Computed values

crystal, space group, system, functional, remark, result, measured
monoclinic ordered GaP0.25As0.75, "Pm, no. 6", at 2 GPa, PBEsol, -, length of lattice vector a 6.455 Å; b-axis length 3.916 Å; c-axis length 6.778 Å; ρ 5.181 g/cm³; average nearest-neighbour interatomic distance 2.383 Å; shortest As nearest-neighbour distance 2.410 Å, -
orthorhombic Cu3 Ni3 Sn2, "Amm2, no. 38", -, PBE, -, calculated bandgap energy 0.00 eV, -
hexagonal C2 Mo3 Ni1, "P6_3/mmc, no. 194", -, PBE, -, formation energy 0.12 eV/atom, -
orthorhombic Fe3C (iron carbide), "Pnma, no. 62", "+1.5% biaxial strain in the (100) plane, other dimensions held", PBEsol, -, average nearest-neighbour interatomic distance 1.960 Å; shortest Fe nearest-neighbour distance 1.947 Å; maximum first-shell bond length around iron 1.979 Å, -
orthorhombic Pb3 S4 Sn1, "Cmmm, no. 65", at 6 GPa, PBEsol, -, length of lattice vector a 8.065 Å; b-axis length 11.40 Å; c-axis length 4.030 Å; ρ 7.787 g/cm³; average nearest-neighbour interatomic distance 2.830 Å; shortest S nearest-neighbour distance 2.810 Å, -
tetragonal Li4 O4 W1, "I4/mmm, no. 139", -, r2SCAN, -, electron effective mass 1.53 m_0, -
rhombohedral B1 C4 Hf3 Sc2, "R3m, no. 160", -, MACE-MPA-0 (machine-learned potential), -, c44 117.8 GPa, -
tetragonal ordered Ga0.125Al0.875As, "P-4m2, no. 115", +2% biaxial strain in the (001) plane, r2SCAN, -, strain perpendicular to the (001) plane -1.923 %, -
MnWSb2, P-3m1, at 6 GPa, PBE, -, maximum site-projected spin moment 2.334 Bohr magnetons, -
berndtite (tin(IV) sulfide), "P-3m1, no. 164", -, PBEsol+D3, -, calculated bandgap energy 1.11 eV, band gap = 2.1 eV (berndtite)
rhombohedral In1 O6 V3, "R3, no. 146", -, PW91, -, total magnetic moment per atom 0.20 μB per atom, -
hexagonal As1 O7 Sb1 Si1, "P6_3, no. 173", at 10 GPa, PBE, -, hole effective mass (harmonic mean over directions) 1.627 m_0, -
bromargyrite (silver(I) bromide), -, -1% biaxial strain in the (111) plane, AM05, -, softest optical mode frequency at q = 0 (negative if unstable) 83.32 cm⁻¹, -
tetragonal ordered Mg0.5Zn0.5O, "P-4m2, no. 115", -, PBE, -, "softest optical mode frequency at q = 0 (negative if unstable) 181.4 cm⁻¹; orientationally averaged electronic relative permittivity εr,∞ 3.770", -
hexagonal C2 Ga1 Ta1, "P6_3mc, no. 186", -, PBE, -, hole effective mass (harmonic mean over directions) 3.148 m_0; polycrystalline shear modulus in the Voigt-Reuss-Hill approximation 61.66 GPa; Hill-averaged Young's modulus 163.4 GPa; c11 274.3 GPa; c12 129.2 GPa, -
Bi4PO4Cl, C2/m, -, PBE+D3, doubtful: the gap is so narrow that the bands may be inverted, hole effective mass (harmonic mean over directions) 0.345 m_0, -
orthorhombic Ba1 C1 Co2 N1, "Fmmm, no. 69", -1.5% biaxial strain in the (001) plane, MACE-MPA-0 (machine-learned potential), -, strain energy Es 7.620 meV/atom; average of the two in-plane principal stresses (tension taken as positive) -4.873 GPa, -
tetragonal F6 In1 Y1, "P4/mmm, no. 123", +0.75% biaxial strain in the (110) plane, PBEsol, -, strain energy Es 0.842 meV/atom; average of the two in-plane principal stresses (tension taken as positive) 0.949 GPa, -
rhombohedral Al1 O6 Sc3, "R3, no. 146", -, PBEsol, -, formation energy -3.47 eV/atom, -
monoclinic Ni1 S3 Sb1, "C2/m, no. 12", at 4.5 GPa, LDA, -, density of states N(E) averaged over approximately EF ± 0.2 eV 0.434 states/eV per atom, -
tetragonal Cu1 Mn1 Sb1, "I-4m2, no. 119", -, LDA, -, average volume per atom 17.0 Å^3/atom, -
orthorhombic Cr2 I2 O1 Se1, "Pmm2, no. 25", on the lattice of Cr2OSI2, r²SCAN+rVV10, -, average nearest-neighbour interatomic distance 2.378 Å; mean distance d_avg of the 4 nearest atoms from the Se site 2.315 Å, -
orthorhombic Co1 Cu1 Fe1 Pd1, "Pmmm, no. 47", -, PBEsol, -, ρ 9.726 g/cm³; average nearest-neighbour interatomic distance 2.525 Å; length of lattice vector a 3.503 Å; b-axis length 3.637 Å; c-axis length 3.817 Å; mean distance d_avg of the 12 nearest atoms from the Cu site 2.584 Å, -
hexagonal Co2 Pt1 Sc3 Sn3, "P-62m, no. 189", -, PBE, -, maximum site-projected spin moment 0.520 Bohr magnetons, -